ωB97M-V/SMD//B3LYP-D4 gives the aqueous oxidation of the Ge-Ge bond of GeH3-GeH3 (a cluster model of germanium) by H2SO5 (3 additional explicit water molecules, 1 M preassociated etchant, single-step oxidation) (remark: this method missed its lab check; probably too high, as this functional overestimates saddles with a long O-O bond) an electronic energy of the transition state relative to the separated reactants (2 Ge-O bonds form, Ge-Ge breaks, O-O breaks and 2 H transfers) of 112.7 kJ/mol.